Task: estimate the r2SCAN+rVV10 result for Cs₂KLuAs₂ [Ibam, #72].
Answer: conduction-band effective mass 0.32 m_e

Task: estimate the r2SCAN+rVV10 result for CsK₂Na₃Cl₆ [C2/m, #12].
Answer: conduction-band effective mass 0.44 m_e

Task: estimate the r2SCAN+rVV10 result for Na₄LaNp₃Se₈ [R3̄m, #166].
Answer: conduction-band effective mass 0.52 m_e

Task: estimate the DFT (r2SCAN) result for TiNb₂O₇ (titanium niobate) [P1, #1].
Answer: conduction-band effective mass 1.00 m_e

Task: estimate the DFT (r2SCAN) result for Y2VO4(PO4) [I-4m2].
Answer: conduction-band effective mass 2.10 m_e

Task: estimate the r2SCAN+U result for Ac₂NiCoO₆ [R3̄, #148].
Answer: conduction-band effective mass 0.59 m_e

Task: estimate the r2SCAN+rVV10 result for C₈H₁₂Ag₂N₄O₆S [C2/c, #15].
Answer: conduction-band effective mass 1.80 m_e

Q: What does r2SCAN+rVV10 give for C₅H₆ClN₃O₃ [P2₁/c, #14]?
A: The conduction-band effective mass is 4.30 m_e.

Q: What does r2SCAN+U+rVV10 give for Ag₂NiI₄ [Fmm2, #42]?
A: The conduction-band effective mass is 20.00 m_e.

Task: estimate the DFT (r2SCAN) result for CsKHgO₂ [I4mm, #107].
Answer: conduction-band effective mass 1.20 m_e

Q: What does DFT (r2SCAN) give for Ca₃Cu₂O₄F₂ [I4/mmm, #139]?
A: The conduction-band effective mass is 1.10 m_e.

Q: What does r2SCAN+rVV10 give for Cs2PbCl6 [Fm-3m]?
A: The conduction-band effective mass is 0.50 m_e.

Q: What does r2SCAN+rVV10 give for KBiCdBr₆ [P3̄1c, #163]?
A: The conduction-band effective mass is 1.20 m_e.

Q: What does r2SCAN+rVV10 give for K₃Pm₃ZrS₈ [R3̄m, #166]?
A: The conduction-band effective mass is 0.69 m_e.

Q: What does r2SCAN+rVV10 give for Rb2AgSnBr5 [Cmc21]?
A: The conduction-band effective mass is 0.74 m_e.

Q: What does DFT (r2SCAN) give for LiAcOBr₂ [P4/nmm, #129]?
A: The conduction-band effective mass is 0.68 m_e.